When GdScO3 with the perovskite structure (pseudomorphic (001) layer, equibiaxial strain -3%, crystal symmetry P21/m) is calculated with r2SCAN+rVV10 (remark: not checked against measurements), the mean bond length of Gd is 2.344 Å, the shortest bond of Gd is 2.222 Å, the effective coordination number of Gd is 6.2, the largest displacement of Gd from its ideal site is 0.38 Å, the mean bond length of Sc is 2.069 Å and the shortest bond of Sc is 2.030 Å.
When the reaction Si-N + HCl → Si-Cl + H-N of one molecule with one Si-N bond in a-SiOCN containing 11 at.% H (Si40O40N18C10H14 cell) (for one 1.69 Å bond between the attacked Si (bound to 2 O, 2 N) and the leaving N (bound to 1 H, 2 Si, at 117° and 135° to the bond), selected for a low-energy transition state) is calculated with PBE0-D3(BJ) on r2SCAN+rVV10 geometries (remark: the glass is a bond-switching model), the calculated gap of the cell at Γ (before the molecule comes) is 6.04 eV and the calculated gap of the cell at Γ (with the molecule beside it, before it reacts) is 6.05 eV.
We ran transition-state theory on optB88-vdW//r2SCAN+rVV10 on the reaction O-H* + Hf(MeCp)2Me2 → O-Hf(MeCp)2Me* + CH4 (Hf(MeCp)2Me2 = dimethylbis(methylcyclopentadienyl)hafnium) on amorphous SiO2 with 4.1 OH per nm² (1.45 nm² cell, gas at 10 Pa) (remark: r2SCAN+rVV10 missed its lab check on sticking probabilities; one patch of a glass that a learned potential made; the slab has a lower form) and found that its log10 of the net rate per site in s⁻¹, ignoring competing reactions (150 °C) is 4.1, its log10 of the net rate per site in s⁻¹, ignoring competing reactions (250 °C) is 4.0, its log10 of the net rate per site in s⁻¹, ignoring competing reactions (350 °C) is 3.6 and its log10 of the net rate per site in s⁻¹, ignoring competing reactions (450 °C) is 2.9.
When the reaction Rh(cod)Cp(g) + 13/2 N2H4(g) → Rh(s) + 13 HCN(g) + 15 H2(g) (cod: 1,5-cyclooctadiene) is calculated with RPBE//rev-vdW-DF2 (remark: this method missed its lab check, putting depositions too far uphill), the electronic reaction energy is 12.69 eV, the reaction free energy with each gas at 1 bar (200 °C) is -5.44 eV, the reaction free energy with each gas at 1 bar (300 °C) is -8.36 eV and the reaction free energy with each gas at 1 bar (400 °C) is -11.32 eV.
When random vacancies on the N sublattice of TiN in Fm-3m, No. 225 (N-site fraction 6%, overall site fraction 2.9/100) is calculated with LDA on PBEsol geometries, the density of states at the Fermi level is 0.40 states/(eV atom).
We ran transition-state theory on optB88-vdW//r2SCAN+rVV10 on the reaction [C5H4N]* + Ru(dmbd)(CO)3 → [C5H4N]Ru(dmbd)(CO)2* + CO (Ru(dmbd)(CO)3 = tricarbonyl(2,3-dimethylbutadiene)ruthenium) at a full inhibitor layer of pyridine (bound by pyridine → C5H4N* + ½ H2; 4.7 per nm²), less one molecule per cell, on clean (111) facet of Cu (1.48 nm² slab cell, gas phase at 10 Pa) (remark: not checked against measurements; from a constrained structure, not a true saddle; the final products' energy is unknown; with estimated vibrations) and found that its log10 of the net rate per site in s⁻¹, ignoring competing reactions (150 °C) is -37.7, its log10 of the net rate per site in s⁻¹, ignoring competing reactions (250 °C) is -31.2 and its log10 of the net rate per site in s⁻¹, ignoring competing reactions (350 °C) is -26.7.
We ran ωB97M-V/SMD//B3LYP-D4 with 12 explicit outer waters and a learned potential's vibrations on the aqueous conversion of [CuF3(H2O)3]⁻ (octahedral, doublet) to [CuF3(H2O)2]⁻ (trigonal bipyramidal, doublet) (reaction balanced with liquid water) (remark: not checked against measurements; unsure by about 10 kJ/mol) and found that its standard Gibbs energy change at 25 °C is 1.0 kJ/mol.
We ran r2SCAN+rVV10 on the band of the rock of AsH2 bonded to Si (one mode per cell) at the reacting site after the step AsH3(g) → AsH2* + H* (at neighbouring atoms of two dimers in one row (bare Si and bare Ge)) on clean Si(001)-2×1 (2.4 nm² cell) (remark: not checked against measurements; this method's intensities are noisy on Si and Ge, and weak ones by twofold or more; the product may have lower forms) and found that its infrared intensity (per cell, field normal to the surface) is 3.1 km/mol.
When the gas-phase MoO2Br2···Al(CH3)3 adduct formed prior to ligand exchange to MoO2(CH3)Br and Al(CH3)2Br (spin multiplicity 1) is calculated with ωB97X-D3(BJ), the entropy at 298 K and 1 bar relative to the separated reactants is -162.9 J/(mol K), the O-Al distance (additional bond between the two reactants) is 2.08 Å, the O-Al Mayer bond order (additional bond between the two reactants) is 0.29 and the total Hirshfeld charge on the first reactant's atoms is 0.24 e.
When Cd on the Al site (CdAl) in corundum (Al2O3) (charge state -1) is calculated with HSE06 hybrid DFT, the distance from Cd to O (the 3 nearest O) is 2.05 Å, the stretching force constant between Cd and O (the 3 nearest O) is 13.6 eV/Å², the distance from Cd to O (the 4th to 6th nearest O) is 2.32 Å and the stretching force constant between Cd and O (the 4th to 6th nearest O) is 3.4 eV/Å².
We ran LC-ωPBE-D3(BJ)/SMD//B3LYP-D4 on the wet-etch step in which HBr in water breaks the Al-Sb bond of the AlSb cluster model Al(OH)2(H2O)-SbH2 (explicit solvation by 3 extra waters, 1 molar etchant in preassociated form, bond from metal to entering group formed first) (remark: this method missed its lab check; the metal has fewer neighbors than in many solids, so may react far more easily than its film; the metal may hold too few waters; ωB97M-V's barriers on metals are below measured ones) and found that its Gibbs energy barrier at 25 °C (largest rise from the reactants or any minimum reached first) is 43.1 kJ/mol and its log10 of the Eyring rate per bond in s⁻¹ (25 °C, 1 mol/L of preassociated etchant) is 5.3.
When Ir adatom on freestanding 1H-MoS2 (monolayer, ε = 2% biaxial tension) with one S vacancy on each side, nearest to each other is calculated with r2SCAN+rVV10 (remark: not checked against measurements; leaving the opening costs more), the barrier to pass through the sheet from where it lands is 0.71 eV.
When hydrogen interstitial (H_i) in amorphous Ga2O3 (180-atom supercell, sample 6, E_F at the CBM, referenced to ½H2) is calculated with DD-PBE0 (remark: a learned potential made the glass; not checked against measurements; includes a lasting rearrangement of the glass), the formation energy at the most stable site (charge -1, as a hydroxyl beside two trapped electrons) is -0.66 eV.
When SiOC(CH3)(CHC(CH3)(O))* → acac* + Si* on the Ni(111) surface (acac: acetylacetonate) is calculated with RPBE//rev-vdW-DF2, the activation barrier from the adsorbed reactant is 0.76 eV.
We ran DD-r2SCAN on Ta on the Hf site (TaHf) in HfO2 in Pca2_1, No. 29 (total spin moment of 1 μB in the -2 charge state and 0 μB in the -3 charge state, with a metastable structure in the -3 charge state) (remark: one charge is never the lowest (negative U); such values missed their lab check) and found that its emission width at 0 K (hole capture at charge -3) is 0.39 eV.
When the removal of one surface atom as Co(g) on initially bare CoSi2(111), ending in a Si-Co-Si trilayer, after adsorbing 3.6 H per nm² (1.10 nm² surface cell) is calculated with r2SCAN+rVV10 (remark: not checked against measurements; an upper bound), the removal energy (at the easiest site found, with any ligands taken from the surface) is 6.61 eV.
When the (120) twin boundary in monoclinic ZrO2 is calculated with DFT (PBEsol) (remark: from thin grains and few k-points, so it can be tenths of an eV off), the highest occupied level relative to the bulk valence band maximum is 0.05 eV and the lowest empty level relative to the bulk conduction band minimum is 0.16 eV.
When H(i) diffusion in Re in P6_3/mmc, No. 194 (rate-limiting transition state for 3D diffusion, H adjacent to 3 Re) is calculated with r2SCAN meta-GGA, the shortest H-Re distance is 1.72 Å, the distance of H from the nearest ideal Re site is 1.58 Å and the length of H's hop is 1.68 Å.
When the reaction HfCpCl3 → Hf(C5H5)Cl2* + Cl* (HfCpCl3 = trichloro(cyclopentadienyl)hafnium) at a full inhibitor layer of butanethiol (bound by BuSH → C4H9S* + ½ H2; 5.7 per nm²), less one molecule per cell, on clean (0001) facet of Ru (1.57 nm² supercell) is calculated with r2SCAN+rVV10 (remark: not checked against measurements; the inhibitors move aside, over an unknown barrier; the top may be a constrained point on the way into the layer), the transition-state energy (relative to the separated reactants) is 0.64 eV and the shift of the transition-state energy by the inhibitor (inhibited less uninhibited surface, each at its best site) is 3.52 eV.
We ran r2SCAN meta-GGA on O vacancy with 2 added H atoms near the amorphous HfO2/amorphous In3GaZn2O8 interface (within non-crystalline In3GaZn2O8, 0.5 Å from interface no. 1) (remark: one site in one model; the passivant doesn't stay bonded at the defect; this method missed its lab check) and found that its O-H bond length (charge state +4) is 0.974 Å, its harmonic O-H stretch wavenumber (charge state +4) is 3595 cm-1, its anharmonic O-H stretch wavenumber (charge state +4) is 3402 cm-1, its harmonic O-D stretch wavenumber (charge state +4) is 2617 cm-1 and its anharmonic O-D stretch wavenumber (charge state +4) is 2514 cm-1.
We ran rev-vdW-DF2 on CC(C)O adsorbed on Mo(321) (remark: this method missed its lab check) and found that its formation energy (against CH4(g), H2O(g) and H2(g)) is 2.72 eV.
We ran r2SCAN+rVV10 on a (001) superlattice composed of the perovskites SrTiO3 and BaTiO3 (1 and 1 cation planes in turn, stress-free, space group Cm) (remark: not checked against measurements) and found that its share of O in the valence band edge is 0.99, its share of Ti in the conduction band edge is 0.91 and its share of O in the conduction band edge is 0.07.
When the gas-phase reaction CH3CCN(CH3)CH3 → CH3N(CH3)CCCH2 + H is calculated with rev-vdW-DF2//PBE0-D3(BJ) (remark: not checked against measurements), the reaction enthalpy at 298 K is 345.4 kJ/mol.
We ran ωB97M-V//ωB97X-D3(BJ) on the B(CF3)2⁻ + CF3 dissociation channel of gas-phase B(CF3)3⁻ (remark: not checked against measurements; a ground state's spin is unsure) and found that its dissociation energy at 0 K is 4.97 eV.